Formula	Space group	System	Theory	Result
delafossite CuInO₂	R3̄m	substitutional S on the O site (S_{O}), 1/14 substitution	r2SCAN+rVV10	substitution energy 2.4 eV
TiCr2	Fd-3m	La substituting for Ti, 1 in 8	r2SCAN	lattice parameter a 6.897 Å; average bond length at the dopant site (16 nearest neighbors) 2.960 Å; relative variation of the volume per atom 3.284 %